| Crystal | Symmetry | Case | Theory | Remark | Result |
|---|---|---|---|---|---|
| (111) Sn2Cu surface | Fm-3m | film 7.4 angstroms in thickness | LDA | doubtful: it includes the strain energy of another functional's geometry | surface energy σ 0.64 J/m² |
| Co3AsO8 | R-3m | tellurium atom occupying an arsenic lattice site, substituted fraction x = 1/4 | r2SCAN | - | lattice parameter a 5.600 Å; unit-cell parameter c 13.86 Å; doped-site bond distance d_avg, averaged over the 6 nearest neighbours 1.954 Å; relative variation of the volume per atom 1.763 % |
| HgNaPO4 | Cmcm | arsenic atom occupying an oxygen lattice site (site 2 of 2), substituted fraction x = 1/16 | HSE06 | - | calculated max. energy gap near EF 2.019 eV; calculated gap between the highest occupied and lowest unoccupied levels 2.019 eV; net spin magnetisation per cell 1 Bohr magnetons; maximum local spin moment 0.422 Bohr magnetons |
| D019 InNi3 | - | arsenic atom occupying an indium lattice site, substituted fraction x = 1/6 | HSE06 | doubtful | net spin magnetisation per cell 9.339 Bohr magnetons |